Calculated properties

compound & system & method & remark & result \\
\hline
bare TiN(100) surface & reaction MoCl5 → MoCl5* (between the inhibitors) at a full inhibitor layer of 1,2-ethanedithiol (bound by ethanedithiol → C2H5S2* + ½ H2; 3.4 per nm²), surface cell area 1.78 nm², p = 10 Pa & transition-state theory on optB88-vdW//r2SCAN+rVV10 & not checked against measurements; from a constrained structure, not a true saddle; its electronic state is in doubt; other bonds change too; the adsorbed precursor is ionized, so this holds only at about one per cell; the inhibitors move aside, over an unknown barrier; the product can fall back, so it assumes a further step that takes 1 s; the reference layer relaxed to a lower form; the top may be a constrained point on the way into the layer; with estimated vibrations & log10 of the net rate per site in s⁻¹, ignoring competing reactions (250 °C) 4.1; log10 of the net rate per site in s⁻¹, ignoring competing reactions (400 °C) 2.4; log10 of the net rate per site in s⁻¹, ignoring competing reactions (550 °C) -0.6 \\
amorphous Al$_2$O$_3$ surface bearing 7.2 OH groups per nm² & reaction [C6H5O3P]H* + MoCl5 → [C6H5O3P]MoCl4* + HCl at a full inhibitor layer of phenylphosphonic acid (bound by PhPO3H2 + OH* → PC6H6O3* + H2O; 3.6 per nm²), less one molecule per cell,, surface cell area 1.11 nm², p = 10 Pa & transition-state theory on HSE06-D3(BJ)//r2SCAN+rVV10 & not checked against measurements; an unconfirmed saddle; one patch of a glass that a learned potential made; the reference layer relaxed to a lower form; the slab has a lower form; with estimated vibrations & log10 of the net rate per site in s⁻¹, ignoring competing reactions (250 °C) -11.5; log10 of the net rate per site in s⁻¹, ignoring competing reactions (400 °C) -9.4; log10 of the net rate per site in s⁻¹, ignoring competing reactions (550 °C) -8.1 \\
amorphous HfO$_2$ surface bearing 6.7 OH groups per nm² & reaction MoO2Cl2 → MoO2Cl* + Cl* at a full inhibitor layer of bis(dimethylamino)dimethylsilane (bound by SiMe2(NMe2)2 + H* → SiC4H12N* + C2H7N; 1.7 per nm²), less one molecule per cell,, slab cell with a surface area of 1.19 nm² & r2SCAN+rVV10 & not checked against measurements; in the adsorbed product the ligand only bridges to the surface; one patch of a glass that a learned potential made & reaction energy (from the separated reactants to the adsorbed products) -1.64 eV \\
amorphous Si3N4 with 4.3 NH2 and 4.3 NH per nm² & tris(methylcyclopentadienyl)yttrium adsorbed, 1.16 nm² cell & r2SCAN+rVV10 & one patch of a glass that a learned potential made; the reference surface relaxed to a lower form; the slab has a lower form & shortest distance from the molecule's Y to the surface's N 2.56 Å; elongation of the molecule's most stretched Y-C bond on adsorption 5 %; net Bader charge of the adsorbed molecule -0.04 e \\
disordered RuO2 layer on Ru(0001), with 3.8 OH per nm² (a model of ruthenium's native oxide) & tricarbonyl(trimethylenemethane)ruthenium adsorbed on a full inhibitor layer of pyridine (bound by pyridine → pyridine*; 1.9 per nm²), 1.57 nm² cell & r2SCAN+rVV10 & not checked against measurements; one patch of a glass that a learned potential made; the reference layer relaxed to a lower form & molecular adsorption energy (negative if bound) -1.08 eV \\
bare Cu(111) versus amorphous HfO2 with 6.7 F per nm² & initial uptake of HfCl4 with no inhibitor, precursor at 10 Pa & transition-state theory on rev-vdW-DF2//r2SCAN+rVV10 (no better than guessing on published processes) & this method missed its lab check on sticking probabilities; first steps on ideal surfaces, not a film's selectivity; one patch of a glass that a learned potential made; the limits are for a further step that takes 1 s or no time; the slab has a lower form; this approach missed its lab check on selectivity; uptake on fluorinated HfO2 may be too high & lower limit of log10 of the uptake rate on Cu(111) over that on fluorinated HfO2 (150 °C) -8.8; lower limit of log10 of the uptake rate on Cu(111) over that on fluorinated HfO2 (250 °C) -10.2; lower limit of log10 of the uptake rate on Cu(111) over that on fluorinated HfO2 (350 °C) -11.1; upper limit of log10 of the uptake rate on Cu(111) over that on fluorinated HfO2 (150 °C) 2.0; upper limit of log10 of the uptake rate on Cu(111) over that on fluorinated HfO2 (250 °C) 5.0; upper limit of log10 of the uptake rate on Cu(111) over that on fluorinated HfO2 (350 °C) 6.9 \\
clean Ru(0001) & reaction Ru(tmm)(CO)3 → C7H5O3Ru* + H* (by C-H scission; Ru(tmm)(CO)3 = tricarbonyl(trimethylenemethane)ruthenium) at a full inhibitor layer of diethyl sulfide (bound by Et2S → C2H5S* + C2H5*; 2.5 per nm²), slab cell with a surface area of 1.57 nm² & optB88-vdW//r2SCAN+rVV10 & not checked against measurements; the inhibitors move aside, over an unknown barrier & reaction energy (from the separated reactants to the adsorbed products) -0.82 eV \\
AlN(0001), with NH2 on three in four of the top Al atoms and NH3 on the rest & reaction Mo(PhEt)2 → Mo(PhEt)* + PhEt (Mo(PhEt)2 = bis(ethylbenzene)molybdenum), 1.00 nm² cell, gas at 10 Pa & transition-state theory on rev-vdW-DF2//r2SCAN+rVV10 & this method missed its lab check on sticking probabilities; a higher saddle may lie on the way; a lower path may exist; an unconfirmed saddle; from a constrained structure, not a true saddle; the polar slab has an unscreened field & Arrhenius activation energy of the reaction from the adsorbed state (250 °C) 1.97 eV; log10 of the rate constant of the reaction from the adsorbed state in s⁻¹ (250 °C) -4.7 \\